Calculated properties

polar orthorhombic (Pca21) Hf$_{0.5}$Zr$_{0.5}$O$_{2}$ with Ba on 3.12% of the cation sites and compensating vacancies on 1.56% of the O sites, one Zr$_{16}$Hf$_{15}$BaO$_{63}$ quasi-random supercell as a single-domain (001) film, equibiaxial strain of +1%, Voigt axes set with 1 on the long axis and 3 on the polarization vector counted from the fluorite structure by r2SCAN+rVV10 (remark: not checked against measurements) → piezoelectric tensor element e33 -1.80 C m⁻², piezoelectric tensor element e31 -2.18 C m⁻², piezoelectric tensor element e32 -1.91 C m⁻², piezoelectric tensor element e15 -0.40 C m⁻², piezoelectric tensor element e24 0.52 C m⁻²
Be/O co-substituted wurtzite AlN (8.33% of cation sites Be, 8.33% of anion sites O), fully relaxed, single Al$_{44}$Be$_{4}$N$_{44}$O$_{4}$ SQS, single domain by HSE (remark: not checked against measurements) → piezoelectric tensor element e33 1.61 C m⁻², piezoelectric tensor element e31 -0.41 C m⁻², piezoelectric tensor element e15 -0.25 C m⁻², e31,f -0.85 C m⁻²
Fe-doped wurtzite GaN with Fe on 8.33% of cation sites, fully relaxed, single Ga$_{44}$Fe$_{4}$N$_{48}$ SQS, single domain by HSE (remark: not checked against measurements) → piezoelectric tensor element e33 0.76 C m⁻², piezoelectric tensor element e31 -0.40 C m⁻², piezoelectric tensor element e15 -0.27 C m⁻², e31,f -0.60 C m⁻²
Pca2₁ ZrO$_{2}$ with Gd on 12.5% and Nb on 12.5% of the cation sites, zero stress, single Zr$_{24}$Gd$_{4}$Nb$_{4}$O$_{64}$ SQS, single domain, axis 1 ∥ long axis, axis 3 ∥ P (fluorite reference) by DFT-LDA (remark: not checked against measurements) → piezoelectric tensor element e33 -2.25 C m⁻², piezoelectric tensor element e31 -1.59 C m⁻², piezoelectric tensor element e32 -1.90 C m⁻², piezoelectric tensor element e15 -0.22 C m⁻², piezoelectric tensor element e24 0.91 C m⁻²